With r2SCAN meta-GGA, we obtain for MgSn2 in C2/m a cell volume per atom of 25.2 Å3/atom.
With rSCAN, we obtain for ordered Sc0.5Al0.5N in Pmmn a cell volume per atom of 9.9 Å3/atom.